First-principles data

According to G0W0 from r²SCAN, MgZnS2 in P-4m2 has a calculated minimum direct gap minus fundamental gap from G0W0, excluding exciton binding of 0.00 eV. According to G0W0 from r²SCAN, orthorhombic Li2KAs in Pmmn, orthorhombic has a calculated minimum direct gap minus fundamental gap from G0W0, excluding exciton binding of 0.00 eV.